{"formula": "isolated neutral H–Ar atom pair", "case": "lowest electronic state found, head-on collision, vs. center-of-mass energy", "xc": "scalar-relativistic ωB97M-V", "remark": "not checked against measurements", "distance of closest approach r0 at E = 1 eV [Å]": 1.699, "distance of closest approach r0 at E = 3 eV [Å]": 1.278, "distance of closest approach r0 at E = 10 eV [Å]": 0.894, "distance of closest approach r0 at E = 30 eV [Å]": 0.654, "distance of closest approach r0 at E = 100 eV [Å]": 0.4357, "distance of closest approach r0 at E = 300 eV [Å]": 0.2563}
{"formula": "an isolated pair of neutral F and Na atoms", "case": "lowest electronic state found, head-on collision, by centre-of-mass energy", "xc": "scalar-relativistic CCSD(T)", "remark": "not checked against measurements", "distance of closest approach r0 at E = 1 eV [Å]": 1.344, "distance of closest approach r0 at E = 3 eV [Å]": 1.292, "distance of closest approach r0 at E = 10 eV [Å]": 1.171, "distance of closest approach r0 at E = 30 eV [Å]": 0.980, "distance of closest approach r0 at E = 100 eV [Å]": 0.673, "distance of closest approach r0 at E = 300 eV [Å]": 0.4781}
{"formula": "an isolated pair of neutral K and Ta atoms", "case": "lowest electronic state found, head-on collision, by centre-of-mass energy", "xc": "scalar-relativistic PBE0", "remark": "not checked against measurements; lacks spin-orbit coupling, which matters here", "distance of closest approach r0 at E = 1 eV [Å]": 2.254, "distance of closest approach r0 at E = 3 eV [Å]": 1.976, "distance of closest approach r0 at E = 10 eV [Å]": 1.662, "distance of closest approach r0 at E = 30 eV [Å]": 1.385, "distance of closest approach r0 at E = 100 eV [Å]": 1.087}
{"formula": "an isolated pair of neutral Mn and Zr atoms", "case": "lowest electronic state found, head-on collision, by centre-of-mass energy", "xc": "scalar-relativistic CCSD(T)", "remark": "not checked against measurements", "distance of closest approach r0 at E = 100 eV [Å]": 0.996, "distance of closest approach r0 at E = 300 eV [Å]": 0.797, "distance of closest approach r0 at E = 1000 eV [Å]": 0.586, "distance of closest approach r0 at E = 3000 eV [Å]": 0.406}
{"formula": "an isolated pair of neutral As and Ru atoms", "case": "lowest electronic state found, head-on collision, by centre-of-mass energy", "xc": "scalar-relativistic CCSD(T)", "remark": "not checked against measurements", "distance of closest approach r0 at E = 1000 eV [Å]": 0.626, "distance of closest approach r0 at E = 3000 eV [Å]": 0.4531}
{"formula": "an isolated pair of neutral Cl and Ni atoms", "case": "lowest electronic state found, head-on collision, by centre-of-mass energy", "xc": "scalar-relativistic MP2", "remark": "not checked against measurements", "distance of closest approach r0 at E = 1000 eV [Å]": 0.4842, "distance of closest approach r0 at E = 3000 eV [Å]": 0.3245}
{"formula": "isolated neutral Fe–Kr atom pair", "case": "lowest electronic state found, head-on collision, vs. center-of-mass energy", "xc": "scalar-relativistic LDA", "remark": "not checked against measurements", "distance of closest approach r0 at E = 1000 eV [Å]": 0.571, "distance of closest approach r0 at E = 3000 eV [Å]": 0.3959}
{"formula": "an isolated pair of neutral In and Xe atoms", "case": "lowest electronic state found, head-on collision, by centre-of-mass energy", "xc": "scalar-relativistic CCSD(T)", "remark": "not checked against measurements", "distance of closest approach r0 at E = 1 eV [Å]": 2.674, "distance of closest approach r0 at E = 3 eV [Å]": 2.334, "distance of closest approach r0 at E = 10 eV [Å]": 1.955, "distance of closest approach r0 at E = 30 eV [Å]": 1.618, "distance of closest approach r0 at E = 100 eV [Å]": 1.277, "distance of closest approach r0 at E = 300 eV [Å]": 1.010}
{"formula": "isolated neutral Si–K atom pair", "case": "lowest electronic state found, head-on collision, vs. center-of-mass energy", "xc": "scalar-relativistic CCSD(T)", "remark": "not checked against measurements", "distance of closest approach r0 at E = 1 eV [Å]": 2.151, "distance of closest approach r0 at E = 3 eV [Å]": 1.928, "distance of closest approach r0 at E = 10 eV [Å]": 1.551, "distance of closest approach r0 at E = 30 eV [Å]": 1.251, "distance of closest approach r0 at E = 100 eV [Å]": 0.954, "distance of closest approach r0 at E = 300 eV [Å]": 0.660}
{"formula": "isolated neutral Ti–Zn atom pair", "case": "lowest electronic state found, head-on collision, vs. center-of-mass energy", "xc": "scalar-relativistic PBE0", "remark": "not checked against measurements", "distance of closest approach r0 at E = 1000 eV [Å]": 0.521, "distance of closest approach r0 at E = 3000 eV [Å]": 0.3591}
{"formula": "isolated neutral Ti–I atom pair", "case": "lowest electronic state found, head-on collision, vs. center-of-mass energy", "xc": "scalar-relativistic LDA", "remark": "not checked against measurements", "distance of closest approach r0 at E = 1 eV [Å]": 1.884, "distance of closest approach r0 at E = 3 eV [Å]": 1.812, "distance of closest approach r0 at E = 10 eV [Å]": 1.653, "distance of closest approach r0 at E = 30 eV [Å]": 1.431, "distance of closest approach r0 at E = 100 eV [Å]": 1.137, "distance of closest approach r0 at E = 300 eV [Å]": 0.866}
{"formula": "an isolated pair of neutral Lu and Tl atoms", "case": "lowest electronic state found, head-on collision, by centre-of-mass energy", "xc": "scalar-relativistic PBE0", "remark": "not checked against measurements", "distance of closest approach r0 at E = 300 eV [Å]": 1.013, "distance of closest approach r0 at E = 1000 eV [Å]": 0.773, "distance of closest approach r0 at E = 3000 eV [Å]": 0.585}
{"formula": "an isolated pair of neutral B and V atoms", "case": "lowest electronic state found, head-on collision, by centre-of-mass energy", "xc": "scalar-relativistic MP2", "remark": "not checked against measurements; less sure, as one determinant describes the pair poorly", "distance of closest approach r0 at E = 30 eV [Å]": 0.902}
{"formula": "isolated neutral Ar–Br atom pair", "case": "lowest electronic state found, head-on collision, vs. center-of-mass energy", "xc": "scalar-relativistic MP2", "remark": "not checked against measurements", "distance of closest approach r0 at E = 1 eV [Å]": 2.334, "distance of closest approach r0 at E = 3 eV [Å]": 2.037, "distance of closest approach r0 at E = 10 eV [Å]": 1.691, "distance of closest approach r0 at E = 30 eV [Å]": 1.361, "distance of closest approach r0 at E = 100 eV [Å]": 1.054, "distance of closest approach r0 at E = 300 eV [Å]": 0.780}
{"formula": "isolated neutral Rb–Rh atom pair", "case": "lowest electronic state found, head-on collision, vs. center-of-mass energy", "xc": "scalar-relativistic r²SCAN", "remark": "not checked against measurements", "distance of closest approach r0 at E = 1 eV [Å]": 1.887, "distance of closest approach r0 at E = 3 eV [Å]": 1.776, "distance of closest approach r0 at E = 10 eV [Å]": 1.594, "distance of closest approach r0 at E = 30 eV [Å]": 1.384, "distance of closest approach r0 at E = 100 eV [Å]": 1.130, "distance of closest approach r0 at E = 300 eV [Å]": 0.905}
{"formula": "isolated neutral Pd–Xe atom pair", "case": "lowest electronic state found, head-on collision, vs. center-of-mass energy", "xc": "scalar-relativistic Hartree-Fock", "remark": "not checked against measurements", "distance of closest approach r0 at E = 1000 eV [Å]": 0.727, "distance of closest approach r0 at E = 3000 eV [Å]": 0.524}
{"formula": "isolated neutral Ag–Bi atom pair", "case": "lowest electronic state found, head-on collision, vs. center-of-mass energy", "xc": "scalar-relativistic Hartree-Fock", "remark": "not checked against measurements; lacks spin-orbit coupling, which matters here", "distance of closest approach r0 at E = 1 eV [Å]": 2.290, "distance of closest approach r0 at E = 3 eV [Å]": 2.104, "distance of closest approach r0 at E = 10 eV [Å]": 1.838, "distance of closest approach r0 at E = 30 eV [Å]": 1.577, "distance of closest approach r0 at E = 100 eV [Å]": 1.291}
{"formula": "isolated neutral Ca–Re atom pair", "case": "lowest electronic state found, head-on collision, vs. center-of-mass energy", "xc": "scalar-relativistic Hartree-Fock", "remark": "not checked against measurements; lacks spin-orbit coupling, which matters here", "distance of closest approach r0 at E = 3 eV [Å]": 2.266, "distance of closest approach r0 at E = 10 eV [Å]": 1.713, "distance of closest approach r0 at E = 30 eV [Å]": 1.392, "distance of closest approach r0 at E = 100 eV [Å]": 1.090}
{"formula": "isolated neutral Ne–Ca atom pair", "case": "lowest electronic state found, head-on collision, vs. center-of-mass energy", "xc": "scalar-relativistic CCSD(T)", "remark": "not checked against measurements", "distance of closest approach r0 at E = 1 eV [Å]": 2.014, "distance of closest approach r0 at E = 3 eV [Å]": 1.709, "distance of closest approach r0 at E = 10 eV [Å]": 1.418, "distance of closest approach r0 at E = 30 eV [Å]": 1.141, "distance of closest approach r0 at E = 100 eV [Å]": 0.817, "distance of closest approach r0 at E = 300 eV [Å]": 0.594}
{"formula": "isolated neutral Ti–Pb atom pair", "case": "lowest electronic state found, head-on collision, vs. center-of-mass energy", "xc": "scalar-relativistic LDA", "remark": "not checked against measurements", "distance of closest approach r0 at E = 300 eV [Å]": 0.890, "distance of closest approach r0 at E = 1000 eV [Å]": 0.650, "distance of closest approach r0 at E = 3000 eV [Å]": 0.4631}
{"formula": "isolated neutral Sc–Fe atom pair", "case": "lowest electronic state found, head-on collision, vs. center-of-mass energy", "xc": "scalar-relativistic LDA", "remark": "not checked against measurements", "distance of closest approach r0 at E = 1 eV [Å]": 1.341, "distance of closest approach r0 at E = 3 eV [Å]": 1.303, "distance of closest approach r0 at E = 10 eV [Å]": 1.213, "distance of closest approach r0 at E = 30 eV [Å]": 1.074, "distance of closest approach r0 at E = 100 eV [Å]": 0.872, "distance of closest approach r0 at E = 300 eV [Å]": 0.687}
{"formula": "isolated neutral C–Ag atom pair", "case": "lowest electronic state found, head-on collision, vs. center-of-mass energy", "xc": "scalar-relativistic r²SCAN", "remark": "not checked against measurements", "distance of closest approach r0 at E = 1 eV [Å]": 1.499, "distance of closest approach r0 at E = 3 eV [Å]": 1.411, "distance of closest approach r0 at E = 10 eV [Å]": 1.244, "distance of closest approach r0 at E = 30 eV [Å]": 1.043, "distance of closest approach r0 at E = 100 eV [Å]": 0.812, "distance of closest approach r0 at E = 300 eV [Å]": 0.620}
{"formula": "isolated neutral Kr–Sr atom pair", "case": "lowest electronic state found, head-on collision, vs. center-of-mass energy", "xc": "scalar-relativistic CCSD(T)", "remark": "not checked against measurements", "distance of closest approach r0 at E = 3000 eV [Å]": 0.447}
{"formula": "an isolated pair of neutral F and Pt atoms", "case": "lowest electronic state found, head-on collision, by centre-of-mass energy", "xc": "scalar-relativistic MP2", "remark": "not checked against measurements; lacks spin-orbit coupling, which matters here", "distance of closest approach r0 at E = 1 eV [Å]": 1.457, "distance of closest approach r0 at E = 3 eV [Å]": 1.407, "distance of closest approach r0 at E = 10 eV [Å]": 1.295, "distance of closest approach r0 at E = 30 eV [Å]": 1.139, "distance of closest approach r0 at E = 100 eV [Å]": 0.921, "distance of closest approach r0 at E = 300 eV [Å]": 0.711}
{"formula": "isolated neutral Ne–Fe atom pair", "case": "lowest electronic state found, head-on collision, vs. center-of-mass energy", "xc": "scalar-relativistic MP2", "remark": "not checked against measurements", "distance of closest approach r0 at E = 1 eV [Å]": 2.000, "distance of closest approach r0 at E = 3 eV [Å]": 1.626, "distance of closest approach r0 at E = 10 eV [Å]": 1.332, "distance of closest approach r0 at E = 30 eV [Å]": 1.084, "distance of closest approach r0 at E = 100 eV [Å]": 0.817, "distance of closest approach r0 at E = 300 eV [Å]": 0.589}
{"formula": "isolated neutral Al–Pt atom pair", "case": "lowest electronic state found, head-on collision, vs. center-of-mass energy", "xc": "scalar-relativistic PBE0", "remark": "not checked against measurements", "distance of closest approach r0 at E = 300 eV [Å]": 0.796, "distance of closest approach r0 at E = 1000 eV [Å]": 0.564, "distance of closest approach r0 at E = 3000 eV [Å]": 0.3927}
{"formula": "an isolated pair of neutral H and V atoms", "case": "lowest electronic state found, head-on collision, by centre-of-mass energy", "xc": "scalar-relativistic Hartree-Fock", "remark": "not checked against measurements", "distance of closest approach r0 at E = 1000 eV [Å]": 0.1445, "distance of closest approach r0 at E = 3000 eV [Å]": 0.0697}
{"formula": "an isolated pair of neutral Mo and Re atoms", "case": "lowest electronic state found, head-on collision, by centre-of-mass energy", "xc": "scalar-relativistic r²SCAN", "remark": "not checked against measurements", "distance of closest approach r0 at E = 300 eV [Å]": 0.941, "distance of closest approach r0 at E = 1000 eV [Å]": 0.714, "distance of closest approach r0 at E = 3000 eV [Å]": 0.525}
{"formula": "isolated neutral C–Ge atom pair", "case": "lowest electronic state found, head-on collision, vs. center-of-mass energy", "xc": "scalar-relativistic CCSD(T)", "remark": "not checked against measurements", "distance of closest approach r0 at E = 1 eV [Å]": 1.353, "distance of closest approach r0 at E = 3 eV [Å]": 1.296, "distance of closest approach r0 at E = 10 eV [Å]": 1.170, "distance of closest approach r0 at E = 30 eV [Å]": 0.990, "distance of closest approach r0 at E = 100 eV [Å]": 0.747, "distance of closest approach r0 at E = 300 eV [Å]": 0.546}
{"formula": "isolated neutral P–Ti atom pair", "case": "lowest electronic state found, head-on collision, vs. center-of-mass energy", "xc": "scalar-relativistic MP2", "remark": "not checked against measurements", "distance of closest approach r0 at E = 10 eV [Å]": 1.409, "distance of closest approach r0 at E = 30 eV [Å]": 1.177, "distance of closest approach r0 at E = 100 eV [Å]": 0.925, "distance of closest approach r0 at E = 300 eV [Å]": 0.688, "distance of closest approach r0 at E = 1000 eV [Å]": 0.4469, "distance of closest approach r0 at E = 3000 eV [Å]": 0.2919}
{"formula": "isolated neutral Fe–I atom pair", "case": "lowest electronic state found, head-on collision, vs. center-of-mass energy", "xc": "scalar-relativistic PBE0", "remark": "not checked against measurements", "distance of closest approach r0 at E = 1000 eV [Å]": 0.621, "distance of closest approach r0 at E = 3000 eV [Å]": 0.4458}
{"formula": "isolated neutral Sc–Mo atom pair", "case": "lowest electronic state found, head-on collision, vs. center-of-mass energy", "xc": "scalar-relativistic Hartree-Fock", "remark": "not checked against measurements", "distance of closest approach r0 at E = 10 eV [Å]": 1.595, "distance of closest approach r0 at E = 30 eV [Å]": 1.321, "distance of closest approach r0 at E = 100 eV [Å]": 1.040, "distance of closest approach r0 at E = 300 eV [Å]": 0.809, "distance of closest approach r0 at E = 1000 eV [Å]": 0.577, "distance of closest approach r0 at E = 3000 eV [Å]": 0.3953}